First-principles data

At the r²SCAN level, an N vacancy with added F near the interface of Al2O3 on GaN(0001) (0.9 Å into the GaN from interface 2, the N face, (000-1), of GaN against Al2O3) (remark: one site in one model; not checked against measurements) shows a F trapping energy relative to the F interstitial 5.1 Å into GaN (positive = bound), E_F at the gap center of GaN of 4.70 eV and a binding energy (positive if bound) relative to interstitial F 5.1 Å into the GaN, Fermi level at the CBM of GaN of 2.82 eV.